First-principles data

crystal, symmetry, case, method, surface energy [J/m2]
monoclinic In₃Al₂P₄As, No. 5, "(1 0 0) surface plane, 9.1 Å thick layer", PET-OMAD-S (machine-learned potential), 1.33
tetragonal La₅AgIn₄, No. 123, "(1 0 1) surface plane, 10.9 Å thick layer", r2SCAN, 1.07